With r²SCAN shifted to the HSE06 gap, we obtain for Na3Ca4P3O15Te (P6_3) a refractive index at long wavelengths of 1.67, an electronic permittivity of 2.79, a refractive index at 589 nm of 1.69, a birefringence at long wavelengths of 0.034, a birefringence at 589 nm of 0.038 and a Abbe number of 53. With r²SCAN+rVV10, we obtain for La2SrBa3Te6 (C2/m) a states at the Fermi level per eV per atom of its element (Ba 5d) of 0.53, a states at the Fermi level per eV per atom of its element (Sr 4d) of 0.31, a states at the Fermi level per eV per atom of its element (La 5d) of 1.00, a states at the Fermi level per eV per atom of its element (La 4f) of 0.16, a states at the Fermi level per eV per atom of its element (Te 5s) of 0.002 and a states at the Fermi level per eV per atom of its element (Te 5p) of 0.047. With r²SCAN, we obtain for HfMn3Rh4 (Im-3m) an energy of formation of -0.66 eV per atom. With r²SCAN+U+rVV10, we obtain for MnBr2·4H2O (P2_1/c) an electron mass (at 14° from the normal to the ab plane) of 0.36 m_e and an electron mass (across that direction) of 0.39 m_e. With r²SCAN+U, we obtain for CrP2O6 (C2/c) a mean Bader charge (Cr) of 1.58 e, a mean Bader charge (P) of 3.89 e and a mean Bader charge (O) of -1.56 e. Calculations on Bi2InMg2 (P4/mbm) with r²SCAN+rVV10 yield an electrons per atom (filled shells, In 5s) of 1.8, a band centre from the Fermi level (filled shells, In 5s) of -4.45 eV, an electrons per atom (filled shells, In 5p) of 1.6, an electrons per atom (filled shells, Bi 6s) of 1.9, a band centre from the Fermi level (filled shells, Bi 6s) of -11.04 eV and an electrons per atom (filled shells, Bi 6p) of 4.0. With r²SCAN+rVV10, we obtain for BiSnLa4O (Cmcm) a log moment slope with log volume of 0.79 and a hydrostatic bulk modulus of 59.9 GPa. With r²SCAN+U, we obtain for Cr2Ac3LiO9 (C2) a volume of 12.0 Å³ per atom. Calculations on HfPu2Rb3Te6 (C2/m) with r²SCAN+rVV10 yield a states at the Fermi level per eV per atom of its element (Pu 6d) of 0.22, a states at the Fermi level per eV per atom of its element (Pu 5f) of 3.29, a states at the Fermi level per eV per atom of its element (Hf 5d) of 0.88, a states at the Fermi level per eV per atom of its element (Te 5s) of 0.004 and a states at the Fermi level per eV per atom of its element (Te 5p) of 0.039. With r²SCAN, we obtain for Ti6NbSn (Amm2) an elastic constant (C44) of 71.8 GPa, an elastic constant (C55) of 30.1 GPa and an elastic constant (C66) of 61.5 GPa. Calculations on Mn7CrO16 (P2/m) with r²SCAN+U yield a mean Bader basin volume (Mn) of 6.8 Å³, a mean Bader basin volume (Cr) of 6.9 Å³ and a mean Bader basin volume (O) of 13.1 Å³. Calculations on C16H24N2NiO10S2 (P-1) with r²SCAN+rVV10 yield an other spins edge below the valence band top of 0.00 eV and an other spins edge above the conduction band bottom of 0.00 eV.